Compound & System & Method & Remark & IAO-derived net atomic charge q(C) in the ground state [e] \\
\hline
SiO$_{2}$/4H-SiC(1-100) & C atom (bonded to 3 Si at 1.79 Å; 0.0 Å from the defect's centre; 1.2 Å into the 4H-SiC from the interface) at a C dangling bond (backed by three Si) (charge -1; 1.2 Å into the 4H-SiC from the interface) in a stack & hybrid DFT (HSE06) & one small model of the interface & -1.20 \\